We ran r2SCAN meta-GGA on ErGaO3 [P63cm] and found that its shear modulus G is 85 GPa and its E is 222 GPa.

When RbK3PbGe3 [P-43n] (temperature: 300) is calculated with Boltzmann equation in r²SCAN, the orientation-averaged phonon thermal conductivity at 300 K from r²SCAN Boltzmann transport calculations is 0.26 W/(m·K), the lowest principal lattice thermal conductivity at 300 K from the phonon Boltzmann equation with r2SCAN force constants is 0.26 W/(m·K), the κ_ph anisotropy ratio (max/min, 300 K, r2SCAN-BTE) is 1.00 and the r2SCAN average phonon linewidth-to-frequency ratio at 300 K is 5.7 %.

We ran a fit to the RPA's screening (on r²SCAN's bands) on α-Al2S3 and found that its range-separation parameter is 1.23 Å⁻¹.

When tetragonal TmS2 [P4/nmm, no. 129] is calculated with r²SCAN+rVV10, from the optical spectrum, the ħω_p (Drude) is 5.67 eV.

We ran r2SCAN meta-GGA on trigonal Li15Al2N2 [P3m1, no. 156] (spin polarization neglected) and found that its ΔH_f is -0.31 eV atom⁻¹.

We ran r2SCAN meta-GGA on tetragonal Lu3HfPt4Sn4 [I-42m, no. 121] and found that its net spin moment is 0.00 Bohr magnetons per atom.

We ran Boltzmann equation in PET-MAD, on a structure that the potential relaxed and DFT didn't on tetragonal ZnGa2GeN4 [I-42m, no. 121] (temperature: 300) and found that its κ_C/(κ_P + κ_C) at 300 K (phonon BTE, ML potential) is 0.32 %, its τ_4ph⁻¹/τ_tot⁻¹ for heat-carrying phonons at T = 300 K (machine-learned potential, Boltzmann equation) is 3.4 %, its Λ_50 at 300 K (phonon BTE, MLIP) is 333.3 nm, its lattice thermal conductivity along the a axis at 300 K from the Boltzmann transport equation with a machine learning interatomic potential is 90.16 W/(m·K), its κ_L along b at 300 K (BTE, MLIP) is 90.16 W/(m·K) and its lattice thermal conductivity along the c axis at 300 K (BTE, MLIP) is 92.06 W/(m·K).

When trigonal LuTe2 [P-3m1, no. 164] is calculated with G0W0@r²SCAN, the G0W0 electron inelastic mean free path at 5 eV is 1.1 nm, the τ_h at 2 eV (G₀W₀) is 0.9 fs and the G0W0 hole inelastic mean free path at 2 eV is 0.4 nm.